Calculated properties

* GaAlAs2 (space group P-4m2) with 12.5% of the Al atoms replaced by Si (1.4×10²¹ cm⁻³), periodically doped ordered alloy, neutral impurities, r2SCAN cell parameters from before doping, excluding SOC: HSE06 on r²SCAN geometries (remark: not checked against measurements) rigid-band Fermi level above the CBM of the pristine host at the same electron density 0.515 eV, g(EF) of the undoped host in the rigid-band model at equal electron concentration 7e+21 per eV per cm³
* transition state of the gas-phase protolysis Ir(MeCp)(chd) + HBr → Ir(chd)Br + MeCpH, singlet path; MeCpH: 1-methylcyclopentadiene, chd: 1,3-cyclohexadiene: ωB97X-D3(BJ) d(Ir–C) of the breaking bond 2.21 Å, Ir-C Mayer bond order (breaking bond) 1.82, d(H–Br) of the breaking bond 2.26 Å, H-Br Mayer bond order (breaking bond) 0.20, incipient Ir–Br bond distance 3.65 Å, Mayer's bond order for the nascent iridium-bromine bond 0.14
* GaF3(01-12) with one added GaF3 unit, reaction Ga(C2H5)2* + F* → GaF(C2H5)2(g) at the added Ga atom (originally bonded to 6 F), 2.01 nm² cell: r²SCAN+rVV10 (remark: not checked against measurements) E_des of the etch product 2.84 eV
* ZrSiO4 (I41/amd), La on Zr's site next to N on O's site, charge 0, spin 1, about Cs symmetry, nucleus: Si with 3 O at 1.58 to 1.60 Å and 1 N at 1.79 Å, 1.79 Å from the atom with the most spin: DD-PBE0 on HSE06 geometries (remark: the ground state is unsure; the isotropic part lacks core polarization) ²⁹Si Fermi contact term 24.5 MHz, axial component b of the ²⁹Si hyperfine tensor (A∥ = a + 2b) -0.35 MHz
* Sn→Al substitution (Sn in place of Al) at the Σ3 (111)[1-10] symmetric tilt GB in CsCl-structure IrAl, Γ = 1/0.62 atoms/nm²: RPBE (remark: not checked against measurements) segregation energy at the most stable site, relative to a substitutional site in bulk IrAl (negative = favorable segregation) -2.37 eV
* reaction Ir(C2H4)2(Cp)* → Ir(C2H4)(Cp)* + C2H4* on Ir(111) precovered with 5.0 O per nm², cell cross-section 1.61 nm^2: harmonic transition-state theory on rev-vdW-DF2 (remark: this method missed its lab check on clean surfaces' barriers; any barrier to entering the layer is left out; may be too fast, as any rise to the separated fragments isn't counted) log10 γ (reaction probability per gas-phase collision with the surface, no blocking by the layer, 300 °C) -5.3
* the reaction SiHI2* → SiHI* + I* on Si-terminated HfSi(210) (axes b < c < a): harmonic transition-state theory on RPBE//rev-vdW-DF2 log₁₀(k_−1/s⁻¹), reverse step, per site with θ = 1 for each reacting adsorbate, T = 300 °C 8.7
* amorphous Ga-Zn-O with Ga:Zn = 2:1, H atom (of a hydroxyl; nearest O at 0.990 and 1.78 Å; its O has Ga at 1.92 Å (which has 4 O), Ga at 1.94 Å (5 O)) at interstitial H (charge +1; as a hydroxyl; nearest metals Ga at 2.4 Å, Ga at 2.4 Å, Ga at 2.6 Å, Ga at 2.9 Å and Ga at 2.9 Å): HSE06 on r²SCAN geometries (remark: such values missed their lab check, which had only other elements; a learned potential made the glass; includes a lasting rearrangement of the glass) nuclear quadrupole coupling constant C_Q of ²H 0.218 MHz, quadrupolar asymmetry parameter ηQ 0.10
* bare Mo(110), F atom (bonded to C) of intact adsorbed CF3, coverage 0.89 per nm²: r²SCAN+rVV10 interatomic distance between bonded F and C atoms 1.33 Å, vertical distance above the highest heavy atom of the adsorbate-free surface 3.1 Å
* (0001) face of bare titanium, ordered monolayer of the thiol C10H5F17S (R-SH → RS* + ½ H2, R = 1H,1H,2H,2H-perfluorodecyl), areal density 2.25 nm⁻², 1-molecule supercell: rev-vdW-DF2 (remark: this kind of calculation missed its lab check; r2SCAN+rVV10's magnetism here may be an artefact; such changes were mostly too negative; without spin, though the layer may be magnetic) ΔWF upon coating -0.78 eV
* shorted metal-ferroelectric-metal structure of Pca2_1 Hf0.5Zr0.5O2(001) with Mo(110) as top and bottom electrodes, 8 cation planes thick, ordered alloy, bcc Mo strained to fit the film, single domain, polarization counted from cubic fluorite, with In in place of all the outermost cations and 1/2 O removed for each outermost cation at its top interface, polarized toward the top interface, planes counted from the interface that the polarization points away from: r²SCAN+rVV10 (remark: not checked against measurements; an interface reacted) PDOS of cation plane 7 at the Fermi level 0.0076 per eV per cation, PDOS of cation plane 8 at the Fermi level 0.084 per eV per cation
* amorphous phase of In-Ga-Zn-O with 2:1:3 cation stoichiometry, In atom (neighbours O at 2.02, 2.03, 2.18, 2.22 and 2.28 Å; nearest metal In at 3.23 Å; 2.66 Å from the defect) at interstitial H (charge +1; as a hydroxyl; nearest metals Zn at 2.4 Å, In at 2.7 Å, In at 2.7 Å, Zn at 2.9 Å and Zn at 3.0 Å): r²SCAN (remark: such values missed their lab check, which had only other elements; a learned potential made the glass; the sign means little, as η is near 1) ¹¹⁵In NQCC (C_Q) -236 MHz, quadrupolar asymmetry parameter ηQ 0.93
* BPSG (Si28B6P4O75 model, Si:B:P = 14:3:2), reaction P=O + HCl → P(Cl)-OH of one molecule with one P=O bond, mean value for 3 representative bonds: PBE0-D3(BJ) on r²SCAN+rVV10 geometries (remark: the same calculation in r2SCAN+rVV10 missed its lab check on reaction energies; the glass is a bond-switching model; many such bonds gave no path; at some sites it includes a lasting rearrangement of the glass) overall reaction energy from the free gas molecule and guest-free glass to the product (negative if downhill) 0.78 eV
* unsupported orthorhombic GeO2(100) film (α-PbO2 type, Pbcn, 6 cation layers), indices for (a, b, c) = (4.3, 5.3, 4.8) Å, 1 H2O(ads) per 25 Å² on each side: r²SCAN+rVV10 (remark: not checked against measurements) E − E(bulk P42/mnm rutile + free H2O) at 0 K 283.3 meV per cation, bulk energy difference ΔE (parent crystal minus P42/mnm rutile) 99.7 meV per cation
* TiSi2 (#70), C_Si, a < b < c axis setting: r²SCAN (remark: not checked against measurements; only metastable, as the same atoms are lower as a pair) formation energy above that of the most favorable C site, at the Si-rich extreme where the formation energy of a native defect falls to zero 2.36 eV
* GaN, Ca_Ga–Fe_Ga pair, charge 0, spin 2, about Cs symmetry, nucleus: N with 1 Fe at 1.82 Å, 2 Ga at 1.96 Å and 1 Ca at 2.28 Å, 1.82 Å from the atom with the most spin: r²SCAN on HSE06 geometries ¹⁴N nuclear quadrupole coupling constant 1.74 MHz, spin density integrated over the atom's Voronoi cell 0.058 electrons